First-principles data

rhombohedral AgAl2GaSc4 (space group R-3m) / r²SCAN / calculated electronic band gap 0.00 eV
rhombohedral AcB4Fe3O12 (space group R32) / HSE / maximum absolute local magnetic moment on Fe (atomic-sphere integration) 4.06 Bohr magnetons
orthorhombic Bi2GeZr5 (space group Pbam) / r²SCAN / C_abs/V of a small sphere in water (400–700 nm) 15 μm²/μm³ / C_abs/V of a small sphere in water (700–1350 nm) 5.2 μm²/μm³
V2CrCoIr2Al2 (space group P-4m2) / r²SCAN / n(Ir 5d) per atom summed over filled states 8.0 / occupied Ir 5d band center relative to the Fermi level -4.07 eV / n(Al 3p) per atom summed over filled states 2.5 / occupied Al 3p band center relative to the Fermi level -4.14 eV
orthorhombic Ba2In5Pd4 (space group Fmmm) / r²SCAN / orbital-resolved DOS at E_F for Ba 5d (eV⁻¹ per Ba atom) 0.52 / orbital-resolved DOS at E_F for Pd 4d (eV⁻¹ per Pd atom) 0.21 / orbital-resolved DOS at E_F for In 5s (eV⁻¹ per In atom) 0.058 / orbital-resolved DOS at E_F for In 5p (eV⁻¹ per In atom) 0.56
triclinic FeO6WZn2 (space group P1) / r²SCAN+U / ΔE to next VB (same spin) 1.01 eV
cubic BaZn (space group Pm-3m) / r²SCAN / mean Bader charge on barium atoms 1.04 e / mean Bader charge on zinc atoms -1.04 e
monoclinic GeS4Sn (space group C2/m) / r²SCAN+rVV10 shifted to the HSE06 gap / zero-frequency electronic refractive index 2.74 / electronic dielectric constant 7.51 / RI at 589 nm 3.02 / birefringence in the long-wavelength limit 0.169 / birefringence Δn at 589 nm 0.133 / absorption threshold for vertical transitions at α = 1 μm⁻¹ 2.24 eV